First-principles data

Formula  Space group  Case  Theory  Remark  Result
Ni2BiTe  Pbcm  -  r2SCAN  -  mean Bader atomic volume of nickel 13.0 Å^3; mean Bader atomic volume of bismuth 24.6 Å^3; mean Bader atomic volume of tellurium 24.2 Å^3
TaCoIrZn  F$\bar{4}$3m  -  r2SCAN  -  magnitude of the Co spin magnetic moment with spin-orbit coupling 1.52 Bohr magnetons
C$_{16}$H$_{23}$N$_{3}$O$_{5}$  P1  -  r2SCAN+rVV10  -  energy separation between the two highest valence bands 0.60 eV
Tl$_{2}$CeBiSe$_{4}$  P2/m  -  r2SCAN+rVV10  -  cell volume per atom 30.3 Å³ per atom
CaLaBr$_{4}$  C2/c  -  r2SCAN+rVV10  -  D(E$_{F}$) 0.12 per eV per atom
C$_{8}$H$_{20}$Cu$_{3}$N$_{2}$O$_{14}$P$_{4}$  P$\bar{1}$  -  r2SCAN+rVV10  -  conduction-band effective mass 11.00 m_e
NaYAs$_{2}$O$_{7}$  C2  -  r2SCAN  -  shortest As–O bond length 1.66 Å; shortest Y–O bond length 2.21 Å; shortest Na–O bond length 2.34 Å
NiNpMoO$_{6}$  P$\bar{3}$1c  -  r2SCAN+U  -  magnitude of the Ni spin magnetic moment with spin-orbit coupling 1.65 Bohr magnetons; magnitude of the Np spin magnetic moment with spin-orbit coupling 1.20 Bohr magnetons; magnitude of the Mo spin magnetic moment with spin-orbit coupling 1.05 Bohr magnetons; total m$_{s}$ (with SOC) 0.93 μB per formula unit
Hf$_{4}$PtAl  I422  -  r2SCAN  -  real part of the dielectric function at 633 nm -8.7; imaginary permittivity ε″ at 633 nm 18
Na$_{3}$UGe$_{2}$Te$_{6}$  C2/m  -  r2SCAN+rVV10 shifted to the HSE06 gap  -  calculated offset of the absorption onset above the band gap 0.13 eV; direct absorption onset at α = 10 μm⁻¹ 1.58 eV; direct optical absorption coefficient α at λ = 589 nm 19 per μm; ideal solar cell efficiency for a 0.5 μm thick absorber with direct absorption only 26.3 %
Sc$_{2}$V$_{4}$Si$_{3}$C$_{3}$  C2/c  -  r2SCAN  -  perceptual lightness L* 74; CIELAB a* 2; CIELAB yellow-blue coordinate b* 2; chroma in the CIE L*a*b* colour space 3
Tl$_{2}$BiAuCl$_{6}$  P1  -  r2SCAN+rVV10 shifted to the HSE06 gap  -  direct absorption onset at α = 1 μm⁻¹ 3.42 eV; calculated offset of the absorption onset above the band gap 0.28 eV; direct absorption onset at α = 10 μm⁻¹ 4.21 eV; direct optical absorption coefficient α at λ = 589 nm 0.00 per μm; ideal solar cell efficiency for a 0.5 μm thick absorber with direct absorption only 1.9 %
ScMg$_{2}$Au$_{4}$Al  R$\bar{3}$m  -  r2SCAN  -  ρλ along the worst axis 12.6 ×10⁻¹⁶ Ω m²
TiMnSi2  Immm  -  r2SCAN  -  n(Ti 3d) per atom summed over filled states 3.0; band center ε_3d − E$_{F}$ of occupied Ti states -2.20 eV; n(Mn 3d) per atom summed over filled states 6.1; band center ε_3d − E$_{F}$ of occupied Mn states -2.20 eV; n(Si 3p) per atom summed over filled states 2.9; band center ε_3p − E$_{F}$ of occupied Si states -4.12 eV
Ti3V3Au2  Pmm2  -  r2SCAN  -  first-neighbor distance r(Ti–Ti) 2.49 Å; shortest Ti–V bond length 2.49 Å; first-neighbor distance r(V–V) 2.49 Å; shortest Ti–Au bond length 2.77 Å; shortest V–Au bond length 2.77 Å
Cu2ZnSnSeS3  P1  -  HSE06  -  calculated VBM–CBM gap 1.16 eV
Y$_{2}$PdAu$_{3}$  Pmm2  -  r2SCAN  -  shortest Pd–Au bond length 2.67 Å; first-neighbor distance r(Au–Au) 2.72 Å; shortest Y–Pd bond length 2.97 Å; shortest Y–Au bond length 3.04 Å
Er2(C2O4)(HPO3)2·4H2O  P-1  -  r2SCAN  -  m$_{h}$* (12° from c) 5.1 m_e; hole effective mass m$_{h}$* at 25° to the [1$\bar{1}$$\bar{1}$] axis 27 m_e; hole effective mass m$_{h}$* at 24° to the [110] axis 50 m_e
HgNpSnBr$_{6}$  P312  Mössbauer hyperfine parameters of 237Np  r2SCAN+rVV10  -  Np isomer shift relative to NpAl$_{2}$ 1 mm/s
Ra3Bi2O6  I4/mmm  -  r2SCAN  -  mean Bader atomic volume of radium 29.0 Å^3; mean Bader atomic volume of bismuth 19.4 Å^3; mean Bader atomic volume of oxygen 16.3 Å^3
Rb(O$_{2}$)$_{4}$F$_{6}$  P$\bar{1}$  -  r2SCAN+rVV10  -  calculated VBM–CBM gap 1.79 eV
Cu2Pt(NH3)2(CN)6  P-3m1  -  r2SCAN with spin–orbit coupling  -  valence-band spin splitting 0.00 meV; k-linear spin-splitting coefficient of the valence band 0.00 eV Å; spin-splitting energy ΔE (CB) 0.00 meV; conduction-band spin-splitting coefficient α 0.00 eV Å
Ba3SbP  Cmmm  -  r2SCAN with spin–orbit coupling  -  valence-band spin splitting 0.00 meV; k-linear spin-splitting coefficient of the valence band 0.00 eV Å; spin-splitting energy ΔE (CB) 0.00 meV; conduction-band spin-splitting coefficient α 0.00 eV Å
Ba$_{2}$Pd  Pnma  -  r2SCAN  elastically unstable  elastic constant C$_{11}$ 27.9 GPa; elastic constant C$_{12}$ 17.5 GPa; elastic constant C$_{13}$ 15.6 GPa; elastic constant C$_{22}$ 26.6 GPa; elastic constant C$_{23}$ 11.1 GPa; elastic constant C$_{33}$ 17.9 GPa
BiNi$_{2}$Te$_{2}$  R$\bar{3}$m  -  r2SCAN+rVV10  -  n(Bi 6s) per atom summed over filled states 1.9; band center ε_6s − E$_{F}$ of occupied Bi states -10.93 eV; n(Bi 6p) per atom summed over filled states 3.3; band center ε_6p − E$_{F}$ of occupied Bi states -3.21 eV; n(Ni 3d) per atom summed over filled states 8.9; band center ε_3d − E$_{F}$ of occupied Ni states -1.93 eV
Mg5Pd4Sn  P4/mmm  -  r2SCAN  -  width of the hyperbolic frequency range 0.00 eV; average imaginary part of the interband relative permittivity (800–2500 nm) 42
InSbSe  Cm  -  r2SCAN+rVV10 shifted to the HSE06 gap  -  index of refraction at 589 nm for light polarized 5° from the c-axis 3.20; RI at 589 nm (along b) 3.49; principal refractive index at 589 nm (axis close to the bc-plane normal) 3.62
MnCo2NiGa4  R-3m  -  r2SCAN  -  saturation magnetisation μ_0M_s 0.66 T; DOS spin polarization at E$_{F}$ 4 %
Sr$_{2}$NiF$_{8}$  C2/m  -  r2SCAN  -  bandgap (r2SCAN, SOC not included) 1.57 eV
Y$_{3}$RhPt$_{2}$AlSn$_{2}$  Amm2  -  r2SCAN  -  principal component of the electric field gradient at the rhodium site 7.22 ×10²¹ V/m²; quadrupole asymmetry parameter for rhodium 0.59; principal component of the electric field gradient at the aluminum site -0.47 ×10²¹ V/m²; quadrupole asymmetry parameter for aluminum 0.60; modulus of the aluminum nuclear quadrupole coupling e²Qq/h 1.67 MHz; highest-frequency Al NQR line 0.471 MHz
C8H16CuN8Ni  P-1  -  HSE06  -  max abs(m) in Cu atomic spheres 0.70 Bohr magnetons
TiW$_{4}$Cr  C2/m  -  r2SCAN  -  ρλ along the worst axis 11.9 ×10⁻¹⁶ Ω m²